DFT results

r2SCAN predicts that Ag2PdF4 (P21/c) has an electron effective mass m* of 1.80 m_e. r²SCAN+rVV10 gives trigonal CuScTe2 (P3m1) an electron effective mass m* of 0.66 m_e.